Compound	Space group	Case	Theory	Volume [Å³/atom]
Hf2TiSiO8	I-4m2	+1% biaxial strain in the (001) plane	PET-OMat-S+D3(BJ) (machine-learned potential)	11.6
MgZnO2	P3m1	P3m1-ordered, unlike-pair fraction 17%	MACE-MPA-0 (machine-learned potential)	12.3
SiGeAs2O	P2_1	-	r2SCAN meta-GGA	21.0
Mn3NiCu2Al6	P2/m	6 GPa	DFT (PBE)	12.4